r²SCAN + spin-orbit coupling predicts that C14 Laves phase Na2Ba (P63/mmc) (crystal structure from r2SCAN) (remark: a lower, magnetic state may exist) has a product ρλ of resistivity and mean free path (constant mean free path, along a) of 33.2 ×10⁻¹⁶ Ω m², a product ρλ of resistivity and mean free path (constant mean free path, along c) of 56.5 ×10⁻¹⁶ Ω m² and a product ρλ of resistivity and mean free path (constant mean free path, from the conductivity's mean over directions) of 38.5 ×10⁻¹⁶ Ω m².
PBEsol gives C40 VSi2 (remark: not checked against measurements) a product ρλ of resistivity and mean free path (constant mean free path, along a) of 16.9 ×10⁻¹⁶ Ω m², a product ρλ of resistivity and mean free path (constant mean free path, along c) of 15.0 ×10⁻¹⁶ Ω m² and a product ρλ of resistivity and mean free path (constant mean free path, averaged over directions) of 16.2 ×10⁻¹⁶ Ω m².
r2SCAN gives CaZn5 (P6/mmm) (crystal structure from r2SCAN) a product ρλ of resistivity and mean free path (constant mean free path, along a) of 12.5 ×10⁻¹⁶ Ω m², a product ρλ of resistivity and mean free path (constant mean free path, along c) of 11.1 ×10⁻¹⁶ Ω m² and a product ρλ of resistivity and mean free path (constant mean free path, from the conductivity's mean over directions) of 12.0 ×10⁻¹⁶ Ω m².
r2SCAN gives ZrReSi (P-62m) (r2SCAN structure) a product ρλ of resistivity and mean free path (constant mean free path, along a) of 61.9 ×10⁻¹⁶ Ω m², a product ρλ of resistivity and mean free path (constant mean free path, along c) of 20.7 ×10⁻¹⁶ Ω m² and a product ρλ of resistivity and mean free path (constant mean free path, from the conductivity's mean over directions) of 37.2 ×10⁻¹⁶ Ω m².
PBEsol predicts that C15 LuNi2 (crystal structure from r2SCAN) has a product ρλ of resistivity and mean free path (constant mean free path) of 15.7 ×10⁻¹⁶ Ω m².
HSE06 gives Os2Al3 (I4/mmm) (remark: not checked against measurements) a product ρλ of resistivity and mean free path (constant mean free path, along a) of 13.7 ×10⁻¹⁶ Ω m², a product ρλ of resistivity and mean free path (constant mean free path, along c) of 43.2 ×10⁻¹⁶ Ω m² and a product ρλ of resistivity and mean free path (constant mean free path, averaged over directions) of 17.7 ×10⁻¹⁶ Ω m².
PBEsol gives Zr2Al4C5 (R-3m) (crystal structure from r2SCAN) a product ρλ of resistivity and mean free path (constant mean free path, along a) of 25.2 ×10⁻¹⁶ Ω m², a product ρλ of resistivity and mean free path (constant mean free path, along c) of 130 ×10⁻¹⁶ Ω m² and a product ρλ of resistivity and mean free path (constant mean free path, from the conductivity's mean over directions) of 34.5 ×10⁻¹⁶ Ω m².
r2SCAN predicts that Pd5SnP (P4/mmm) (crystal structure from r2SCAN) has a product ρλ of resistivity and mean free path (constant mean free path, along a) of 14.5 ×10⁻¹⁶ Ω m², a product ρλ of resistivity and mean free path (constant mean free path, along c) of 14.0 ×10⁻¹⁶ Ω m² and a product ρλ of resistivity and mean free path (constant mean free path, from the conductivity's mean over directions) of 14.3 ×10⁻¹⁶ Ω m².
RPBE predicts that Ca (Im-3m) (remark: not checked against measurements; the lattice has imaginary phonons at 295 K in one or more functionals) has a product ρλ of resistivity and mean free path (constant mean free path) of 12.0 ×10⁻¹⁶ Ω m².
r2SCAN predicts that La4Pb3 (I-43d) (r2SCAN structure) (remark: its Fermi surface is small, so slight doping could change this greatly; it has a gap, or nearly one, in some functional, so may be no metal) has a product ρλ of resistivity and mean free path (constant mean free path) of 670 ×10⁻¹⁶ Ω m².
LAK predicts that CaF2-type NiSi2 (crystal structure from r2SCAN) has a product ρλ of resistivity and mean free path (constant mean free path) of 14.3 ×10⁻¹⁶ Ω m².
PBEsol predicts that Pt5Ga3 (Cmmm) (structure optimized with r2SCAN, axes chosen so that b > a > c) (remark: the lattice has imaginary phonons at 295 K in one or more functionals) has a product ρλ of resistivity and mean free path (constant mean free path, along a) of 10.1 ×10⁻¹⁶ Ω m², a product ρλ of resistivity and mean free path (constant mean free path, along b) of 31.3 ×10⁻¹⁶ Ω m², a product ρλ of resistivity and mean free path (constant mean free path, along c) of 13.5 ×10⁻¹⁶ Ω m² and a product ρλ of resistivity and mean free path (constant mean free path, from the conductivity's mean over directions) of 14.6 ×10⁻¹⁶ Ω m².